{"formula": "C6Cl4S4", "sg": "No. 14", "case": "+2.4% uniaxial strain along [001]", "xc": "rVV10", "orientationally averaged effective hole mass (harmonic average) [m0]": 2.752, "E(ε) − E(0) [meV per atom]": 0.116, "uniaxial stress (tension positive) [GPa]": 0.056}
{"formula": "AuAgSrSiTe3Se", "sg": "No. 1", "xc": "GGA-PBEsol", "orientationally averaged effective hole mass (harmonic average) [m0]": 0.316}
{"formula": "PbMgP2", "sg": "No. 122", "case": "+1.6% uniaxial strain along [001]", "xc": "r²SCAN", "orientationally averaged effective hole mass (harmonic average) [m0]": 0.217, "median photon energy hν for optical transitions [eV]": 3.100, "E(ε) − E(0) [meV per atom]": 0.935, "uniaxial stress (tension positive) [GPa]": 0.734}
{"formula": "Pb4CaO5", "sg": "I4/m", "xc": "GGA-PBEsol", "orientationally averaged effective hole mass (harmonic average) [m0]": 0.469, "isotropic shear modulus μ (Hill approximation) [GPa]": 23.26, "Young's modulus E in the Hill approximation [GPa]": 59.44, "second-order elastic constant C11 [GPa]": 62.89, "second-order elastic constant C12 [GPa]": 15.58}
{"formula": "ordered Cd0.125Zn0.875O", "sg": "No. 156", "xc": "MS0", "orientationally averaged effective hole mass (harmonic average) [m0]": 0.451}
{"formula": "CsLiZrF6", "sg": "P312", "case": "-1.5% biaxial strain in the (0001) plane", "xc": "vdW-DF-cx", "orientationally averaged effective hole mass (harmonic average) [m0]": 2.507}
{"formula": "ordered GeS0.5Se0.5", "sg": "No. 31", "xc": "rev-vdW-DF2", "orientationally averaged effective hole mass (harmonic average) [m0]": 0.305}
{"formula": "YIn2ScN4", "sg": "No. 25", "xc": "optB88-vdW", "orientationally averaged effective hole mass (harmonic average) [m0]": 1.323}
{"formula": "Zn4CdSeTe4", "sg": "No. 8", "xc": "r²SCAN", "orientationally averaged effective hole mass (harmonic average) [m0]": 0.306}
{"formula": "ThNaKCl6", "sg": "No. 8", "xc": "GGA-PBEsol", "orientationally averaged effective hole mass (harmonic average) [m0]": 4.036}
{"formula": "MgCdZn2Se4", "sg": "I-42m", "xc": "LDA", "orientationally averaged effective hole mass (harmonic average) [m0]": 0.255}
{"formula": "Bi6O8Se", "sg": "No. 148", "case": "on the lattice of Bi6O8S", "xc": "LAK", "remark": "doubtful", "orientationally averaged effective hole mass (harmonic average) [m0]": 1.995}
{"formula": "TaLiSe3", "sg": "No. 161", "xc": "r²SCAN", "orientationally averaged effective hole mass (harmonic average) [m0]": 0.557}
{"formula": "C6H3I3", "sg": "No. 19", "case": "at 3 GPa", "xc": "r2SCAN+D3(BJ)", "orientationally averaged effective hole mass (harmonic average) [m0]": 1.143}
{"formula": "Al2Sr2O5", "sg": "No. 71", "xc": "GGA-PBEsol", "remark": "doubtful", "orientationally averaged effective hole mass (harmonic average) [m0]": 1.657}
{"formula": "CaAgTeF", "sg": "P4/nmm", "case": "+1% uniaxial strain along [001], other dimensions held", "xc": "HSE06", "remark": "doubtful", "orientationally averaged effective hole mass (harmonic average) [m0]": 0.615}
{"formula": "Sn3Hf2S6Se4", "sg": "No. 156", "case": "at 1 GPa", "xc": "SCAN+rVV10", "orientationally averaged effective hole mass (harmonic average) [m0]": 0.335}
{"formula": "Mg2Pb3Se3S2", "sg": "Imm2", "case": "-0.75% uniaxial strain along [100]", "xc": "GGA-PBEsol", "orientationally averaged effective hole mass (harmonic average) [m0]": 0.291, "E(ε) − E(0) [meV per atom]": 0.339, "uniaxial stress (tension positive) [GPa]": -0.567}
{"formula": "9R perovskite BaSiO3", "case": "-1.5% biaxial strain in the (0001) plane", "xc": "SCAN", "orientationally averaged effective hole mass (harmonic average) [m0]": 2.071}
{"formula": "SnZrLi8O8", "sg": "No. 38", "xc": "LDA", "remark": "doubtful", "orientationally averaged effective hole mass (harmonic average) [m0]": 4.946}
{"formula": "HgCd2MgS4", "sg": "No. 121", "case": "-0.8% uniaxial strain along [100]", "xc": "GGA-PBEsol", "orientationally averaged effective hole mass (harmonic average) [m0]": 0.359, "median photon energy hν for optical transitions [eV]": 5.405, "E(ε) − E(0) [meV per atom]": 0.148, "uniaxial stress (tension positive) [GPa]": -0.206}
{"formula": "ZnSrF4", "sg": "No. 63", "xc": "r²SCAN", "remark": "doubtful", "orientationally averaged effective hole mass (harmonic average) [m0]": 2.645}
{"formula": "C7H9NO2S", "sg": "No. 1", "xc": "SCAN+rVV10", "remark": "doubtful", "orientationally averaged effective hole mass (harmonic average) [m0]": 4.169}
{"formula": "TlCaSbCl6", "sg": "P312", "xc": "LDA", "remark": "doubtful: it relaxed to a cell whose proportions differ from the given one's by over 8%", "orientationally averaged effective hole mass (harmonic average) [m0]": 1.463}